At the the Bethe-Salpeter equation (on r2SCAN's bands) level, Be8Ge15N32RuZn8 (P-4, No. 81) shows a S_1 exciton binding energy (BSE) of 1.359 eV and an exciton singlet–triplet splitting of 329.6 meV.

At the r2SCAN+rVV10 level, Cs2CuGaAs2 (P42/m) shows a ρ of 4.92 g/cm3, an E_compound − E_competing phases of 67 meV atom⁻¹ and an E_coh of 2.96 eV per atom.

At the r2SCAN meta-GGA level, Al3Co4LuY4 (10-1) (Pm, No. 6) shows a surface formation energy of 1.2 J/m².

At the r2SCAN meta-GGA level, the (213) surface of Fe3Te4 (I-42m) shows a surface formation energy of 0.2 J/m².